DFT results

HNEtMe adsorbed on Ru(0001), with a quarter layer of O in hcp hollows (2×2) (coverage 0.99 per nm², intact) was studied in vdW-DF2, where its shortest N-Ru bond length between adsorbate and surface equals 2.42 Å.